compound & symmetry & theory & real part of the refractive index at 589 nm with the electric field perpendicular to c & c-axis refractive index at 589 nm \\
\hline
tetragonal SrBeAsF & P4/nmm, #129 & r2SCAN shifted to the HSE06 gap & 2.84 & 2.47 \\